formula, symmetry, functional, result, experiment
WC-type ZrS, P-6m2, r²SCAN, colour CIELAB (L*) 75; colour CIELAB (a*) 2; colour CIELAB (b*) 2; colour CIELAB (C*) 2, -
FePO4, Cmcm, r²SCAN+U shifted to the HSE06 gap, refractive index at long wavelengths 1.91; electronic permittivity 3.63; refractive index at 589 nm 1.98; birefringence at long wavelengths 0.155; birefringence at 589 nm 0.194; Abbe number 16, "FePO4 (phase not stated): refractive index = 1.75 (at 589 nm, middle principal value)"
trigonal K3Fe(PO4)2, P-3m1, r²SCAN+U, energy above hull 11 meV/atom; density 3.20 g/cm³, -
rhombohedral NaLi2AlH6, R3, r²SCAN, computed band gap 4.24 eV, -
orthorhombic FrAg2Br3, Cmcm, r²SCAN+rVV10, energy above hull 19 meV/atom; density 5.67 g/cm³; formation energy with spin-orbit coupling -0.939 eV/atom, -
monoclinic Rb2ThS3, C2/m, r²SCAN+rVV10, hole mass (at 14° from a) 1.4 m_e; hole mass (along b) 2.4 m_e; hole mass (at 14° from the normal to the ab plane) 7.7 m_e, -
monoclinic PbMoP2O8, C2/c, r²SCAN+U, energy of formation -2.28 eV/atom, -
hexagonal VCr2B6, P6/mmm, r²SCAN, mean Bader basin volume (V) 8.1 Å³; mean Bader basin volume (Cr) 8.2 Å³; mean Bader basin volume (B) 7.6 Å³, -
tetragonal SrPd4Si4, I4/m, r²SCAN, field gradient Vzz (Sr) 7.33 ×10²¹ V/m²; field gradient's asymmetry (Sr) 0.00; quadrupole coupling size (Sr) 54.0 MHz; highest NQR line (Sr) 9.00 MHz; field gradient Vzz (Pd) 7.88 ×10²¹ V/m²; field gradient's asymmetry (Pd) 0.33, -
trigonal NaAgCdS2, P3m1, r²SCAN shifted to the HSE06 gap, refractive index at long wavelengths 2.39; electronic permittivity 5.72; refractive index at 589 nm 2.47; birefringence at long wavelengths 0.129; birefringence at 589 nm 0.031; onset of direct absorption at 1 per μm 0.96 eV, -
β-VO(PO4), Pnma, r²SCAN, gap slope with pressure 6.5 meV/GPa; computed gap slope with log volume -0.26 eV; computed least direct gap slope with log volume -0.22 eV; hydrostatic bulk modulus 40.5 GPa, -
Cs2CaPaS4, P2/m, HSE, computed band gap 1.84 eV, -